According to r²SCAN, Cr4Si3 (space group P2) has a net magnetization of 0.08 μB per atom.
At the r²SCAN level, LiPt2Ga (space group Fm-3m) shows a net magnetization of 0.00 μB per atom.
At the HSE06 level, GeSiH2 (space group P-3m1) shows a net magnetization of 0.00 μB per atom.
At the r²SCAN level, HgMgP4Si2 (space group I-4) shows a net magnetization of 0.00 μB per atom.
According to r2SCAN+rVV10, Ga7Te10 (space group R32) has a net magnetization of 0.00 μB per atom.
At the r2SCAN+U level, MnTi25O52 (space group I-4) (remark: the magnetic order is undecided) shows a net magnetization of 0.04 μB per atom.
According to r2SCAN+rVV10, CrO7Pt2 (space group P21) has a net magnetization of 0.00 μB per atom.
According to r²SCAN, CuF4Sr (space group I4/mcm) has a net magnetization of 0.00 μB per atom.
At the r²SCAN level, Ni3Pd6Sb (space group C2/m) (remark: the magnetic order is undecided) shows a net magnetization of 0.00 μB per atom.
According to r²SCAN, Ba5CAs2 (space group P21) (remark: the magnetic order is undecided) has a net magnetization of 0.08 μB per atom.
At the r2SCAN+rVV10 level, MgSb4Te4 (space group R3m) shows a net magnetization of 0.00 μB per atom.
According to r²SCAN, Rh2S3 (space group Pbcn) has a net magnetization of 0.00 μB per atom.
According to r²SCAN, Ca3N2 (space group Pnma) has a net magnetization of 0.00 μB per atom.
At the r2SCAN+rVV10 level, As2Se5Zr (space group P-1) shows a net magnetization of 0.00 μB per atom.
According to r²SCAN, SnSi3 (space group P2/m) has a net magnetization of 0.00 μB per atom.
According to r²SCAN, Al2S4Sr (space group I-4) has a net magnetization of 0.00 μB per atom.
According to r²SCAN, Al2N4NiZr (space group Pm) has a net magnetization of 0.00 μB per atom.
At the r²SCAN level, BaMnSbSe4 (space group Pnnm) shows a net magnetization of 0.00 μB per atom.
At the r2SCAN+U+rVV10 level, TiIrF5 (space group C2/m) (remark: the magnetic order is undecided) shows a net magnetization of 0.07 μB per atom.
According to r2SCAN+U+rVV10, BiCoMn2O6 (space group C2221) (remark: the magnetic order is undecided) has a net magnetization of 0.60 μB per atom.
At the r2SCAN+rVV10 level, ScIrS3 (space group P21/m) shows a net magnetization of 0.00 μB per atom.
At the r²SCAN level, CuO6Pt2Sc (space group P-1) shows a net magnetization of 0.01 μB per atom.
At the r²SCAN level, GeNb3V2 (space group P21/m) shows a net magnetization of 0.00 μB per atom.
At the r2SCAN+rVV10 level, CuSn2Bi3 (space group P-3) shows a net magnetization of 0.03 μB per atom.